Relaxed structures from a DFT study of these cases:
- Zr in place of one Pd atom in the top plane of the Pd(100) surface
- Zr in place of one Pd atom 1.9 Å below the Pd(100) surface
- Zr in place of one Pd atom 3.9 Å below the Pd(100) surface

They can include metastable forms, forms that only their symmetry keeps from distorting, and reference structures, such as a clean host or a free molecule. Many lattices were held, and may come from another functional. Learned potentials proposed many of the starting structures, and made any amorphous part.

A slab (47 Pd and 1 Zr atoms), relaxed in rev-vdW-DF2 with the first 16 atoms held:
48
Lattice="7.8173 0 0 0 7.8173 0 0 0 23.3" pbc="T T F"
Pd 0 0 5.5
Pd 3.909 0 5.5
Pd 1.954 1.954 5.5
Pd 5.863 1.954 5.5
Pd 0 3.909 5.5
Pd 3.909 3.909 5.5
Pd 1.954 5.863 5.5
Pd 5.863 5.863 5.5
Pd 1.954 0 7.454
Pd 5.863 0 7.454
Pd 0 1.954 7.454
Pd 3.909 1.954 7.454
Pd 1.954 3.909 7.454
Pd 5.863 3.909 7.454
Pd 0 5.863 7.454
Pd 3.909 5.863 7.454
Pd 0.002 0 9.398
Pd 3.906 0 9.398
Pd 1.954 1.952 9.398
Pd 5.863 1.958 9.407
Pd 3.912 3.908 9.408
Pd 7.814 3.909 9.408
Pd 1.954 5.865 9.398
Pd 5.863 5.859 9.407
Pd 5.863 0 11.347
Pd 1.954 3.908 11.347
Pd 1.954 0 11.361
Pd 0.005 1.948 11.363
Pd 3.903 1.948 11.363
Pd 5.863 3.909 11.381
Pd 0.006 5.869 11.362
Pd 3.903 5.869 11.362
Pd 0.008 0 13.342
Pd 3.901 0 13.342
Pd 1.954 1.946 13.342
Pd 5.863 1.942 13.325
Pd 0.011 3.908 13.323
Pd 3.897 3.908 13.323
Pd 1.954 5.871 13.342
Pd 5.863 5.875 13.325
Zr 1.955 -0.001 15.237
Pd 5.863 3.908 15.233
Pd 5.863 -0.001 15.295
Pd 0.029 1.925 15.295
Pd 3.879 1.925 15.295
Pd 1.954 3.908 15.294
Pd 0.03 5.892 15.295
Pd 3.879 5.891 15.295

A slab (47 Pd and 1 Zr atoms), relaxed in rev-vdW-DF2 with the first 16 atoms held:
48
Lattice="7.8173 0 0 0 7.8173 0 0 0 23.3" pbc="T T F"
Pd 0 0 5.5
Pd 3.909 0 5.5
Pd 1.954 1.954 5.5
Pd 5.863 1.954 5.5
Pd 0 3.909 5.5
Pd 3.909 3.909 5.5
Pd 1.954 5.863 5.5
Pd 5.863 5.863 5.5
Pd 1.954 0 7.454
Pd 5.863 0 7.454
Pd 0 1.954 7.454
Pd 3.909 1.954 7.454
Pd 1.954 3.909 7.454
Pd 5.863 3.909 7.454
Pd 0 5.863 7.454
Pd 3.909 5.863 7.454
Pd 0 0 9.408
Pd 3.909 0 9.392
Pd 1.951 1.951 9.41
Pd 5.866 1.951 9.41
Pd 0 3.909 9.392
Pd 3.909 3.909 9.419
Pd 1.951 5.866 9.41
Pd 5.866 5.866 9.41
Pd 1.947 0 11.381
Pd 5.871 0 11.381
Pd 0.001 1.947 11.381
Pd 3.909 1.944 11.369
Pd 1.944 3.909 11.369
Pd 5.874 3.909 11.369
Pd 0 5.87 11.381
Pd 3.909 5.874 11.369
Pd 3.909 0 13.348
Pd 1.95 1.949 13.338
Pd 5.869 1.95 13.338
Pd 0.001 3.909 13.348
Pd 3.909 3.909 13.298
Pd 1.95 5.868 13.338
Pd 5.869 5.868 13.338
Zr 0.001 0 13.42
Pd 1.967 0 15.316
Pd 5.852 0.001 15.316
Pd 0.001 1.967 15.316
Pd 3.909 1.977 15.26
Pd 1.978 3.909 15.26
Pd 5.841 3.909 15.26
Pd 3.91 5.841 15.26
Pd 0 5.851 15.316

A slab (47 Pd and 1 Zr atoms), relaxed in rev-vdW-DF2 with the first 16 atoms held:
48
Lattice="7.8173 0 0 0 7.8173 0 0 0 23.3" pbc="T T F"
Pd 0 0 5.5
Pd 3.909 0 5.5
Pd 1.954 1.954 5.5
Pd 5.863 1.954 5.5
Pd 0 3.909 5.5
Pd 3.909 3.909 5.5
Pd 1.954 5.863 5.5
Pd 5.863 5.863 5.5
Pd 1.954 0 7.454
Pd 5.863 0 7.454
Pd 0 1.954 7.454
Pd 3.909 1.954 7.454
Pd 1.954 3.909 7.454
Pd 5.863 3.909 7.454
Pd 0 5.863 7.454
Pd 3.909 5.863 7.454
Pd 0.002 0 9.415
Pd 3.907 0 9.416
Pd 1.954 1.952 9.414
Pd 5.863 1.956 9.417
Pd 3.91 3.908 9.419
Pd 7.816 3.908 9.419
Pd 1.954 5.864 9.414
Pd 5.863 5.861 9.417
Pd 5.863 -0.001 11.383
Pd 0.006 1.948 11.387
Pd 3.903 1.948 11.387
Pd 1.955 3.908 11.383
Pd 5.863 3.908 11.392
Pd 0.006 5.868 11.387
Pd 3.903 5.868 11.387
Zr 1.954 7.815 11.398
Pd 5.863 1.943 13.345
Pd 0.011 3.908 13.345
Pd 3.898 3.908 13.346
Pd 5.863 5.873 13.345
Pd 3.91 -0.001 13.356
Pd 7.816 -0.001 13.355
Pd 1.955 1.955 13.356
Pd 1.954 5.861 13.356
Pd 1.954 0 15.288
Pd 3.916 1.959 15.288
Pd 7.811 1.96 15.289
Pd 1.955 3.908 15.335
Pd 5.863 3.909 15.259
Pd 3.915 5.856 15.289
Pd 7.811 5.856 15.289
Pd 5.864 7.815 15.335
